First-principles data

DFT (r2SCAN) gives tetragonal NiRu$_3$Al$_4$ (space group P4/mmm) a formation energy of -0.7 eV per atom.

r2SCAN+rVV10 gives hexagonal KSc$_{12}$Mg$_{12}$B$_{42}$ (space group P6/mmm) a formation energy of -0.5 eV per atom.

DFT (r2SCAN) predicts that monoclinic WMn$_3$B$_4$ (space group Pm) has a formation energy of -0.4 eV per atom.

DFT (r2SCAN) predicts that YVRu2 (space group P4/mmm) has a formation energy of -0.3 eV per atom.

DFT (r2SCAN) gives Y3Ni11 (space group Fm-3m) a formation energy of -0.2 eV per atom.

r2SCANh predicts that Li2BiNbO6 (space group R3) has a formation energy of -2.0 eV per atom.

hybrid DFT (HSE06) predicts that Zn8SbO9F3 (space group Imm2) has a formation energy of -1.7 eV per atom.

r2SCAN+rVV10 gives Na2SbOF5 (space group Pca21) a formation energy of -2.6 eV per atom.

DFT (r2SCAN) predicts that rhombohedral CuSc$_7$O$_{12}$ (space group R$\bar{3}$) has a formation energy of -3.4 eV per atom.

DFT (r2SCAN) predicts that Ba2WRe2O12 (space group P21) has a formation energy of -2.4 eV per atom.

DFT (r2SCAN) gives trigonal TiMnAl (space group P3m1) a formation energy of -0.3 eV per atom.

r2SCAN+rVV10 gives orthorhombic Sc$_5$Sb$_2$Te$_2$ (space group Cmce) a formation energy of -1.1 eV per atom.